Calculated properties

At the DFT-PBE level, NbMo3S8 (space group Pmm2) (remark: doubtful: it includes the strain energy of another functional's geometry) shows a ΔE$_{f}$ of -0.9 eV per atom.